When WNbS4 (C2/m, monoclinic) (pressurized to 3 GPa) is calculated with HSE03, the calculated bandgap is 0.0 eV.
When Ti2GeO6 (C222, orthorhombic) is calculated with DFT-HSE06, the calculated bandgap is 5.2 eV.
We ran DFT-HSE06 on LaGaBi2O6 (R3, rhombohedral) and found that its calculated bandgap is 3.6 eV.
When a 2D form of MoSSe is calculated with HSEsol, the calculated bandgap is 2.2 eV.
When Sr2TiSnO6 (P4/mmm, tetragonal) is calculated with DFT-r2SCAN, the calculated bandgap is 2.2 eV.
We ran DFT-HSE06 on barium manganite (R3m, rhombohedral) (+4.5% (0001) biaxial strain) and found that its calculated bandgap is 3.1 eV.
We ran HSE03 on PbGe2SiO8 (Cmm2) (on the lattice of WGe2SiO8) and found that its calculated bandgap is 2.7 eV.
We ran HSE06@PBE on GaAlN2 (P3m1, trigonal) (-2% (0001) biaxial strain) and found that its calculated bandgap is 4.3 eV.